SiH2Cl2 on Si0.5Ge0.5(100)-(2×1):H, one H on every dimer atom, undissociated, 0.82 molecules/nm²; r2SCAN+rVV10 (remark: not checked against measurements; one random arrangement of the alloy); adsorption energy E_ads (negative = exothermic): -0.30 eV
SiMe3Cl adsorbed on fluorinated β-Ga2O3(010), with 2.9 terminal F and 8.7 bridging F per nm², undissociated, 0.73 molecules/nm²; rev-vdW-DF2//r2SCAN+rVV10 (remark: not checked against measurements; the surface is metastable, as it has a lower form; at best metastable, as a reacted form is lower in r2SCAN+rVV10); adsorption energy E_ads (negative = exothermic): -0.84 eV
Mo(NMe2)4 adsorbed on amorphous SiO2 with 4.1 Si-CH3 per nm², undissociated, 0.69 molecules/nm²; RPBE-D3//r2SCAN+rVV10 (remark: not checked against measurements; one small patch, and a learned potential made the glass); adsorption energy E_ads (negative = exothermic): -0.75 eV
AlH3(NMe3) adsorbed on bare Mo(110), undissociated, 0.89 molecules/nm²; rev-vdW-DF2 (remark: the same calculation in r2SCAN+rVV10 missed its lab check; at best metastable, as a reacted form is lower in r2SCAN+rVV10); adsorption energy E_ads (negative = exothermic): -3.55 eV
Hf(NEtMe)4 adsorbed on Si(111), with one CH3 on each top Si atom, coverage 0.65 per nm², intact; HSE06-D3//r2SCAN+rVV10 (remark: not checked against measurements); adsorption energy E_ads (negative = exothermic): -0.70 eV
Ti(NMe2)4 adsorbed on Ru(0001), with a full layer of H in fcc hollows, coverage 0.99 per nm², intact; rev-vdW-DF2 (remark: not checked against measurements; at best metastable, as a reacted form is lower in r2SCAN+rVV10); adsorption energy E_ads (negative = exothermic): -0.80 eV
pyridine adsorbed on bare GaN(10-10), undissociated, 1.01 molecules/nm²; r2SCAN+rVV10 (remark: not checked against measurements); adsorption energy E_ads (negative = exothermic): -1.69 eV
C2H2 adsorbed on Si-terminated C54-TiSi2(111); RPBE//rev-vdW-DF2 (remark: the same calculation in rev-vdW-DF2 missed its lab check); E_ads (negative if bound): -1.85 eV; ΔE_form (ref. CH4(g) and H2(g)): 2.69 eV